Calculated properties

[RPBE at r²SCAN's lattice] 4H-CSi, Va_C-Mg_Si complex, 4H structure, net charge 0, Cs-symmetric geometry: mean separation of the defect's magnesium atom from 3 neighbouring carbon atoms = 2.092 Å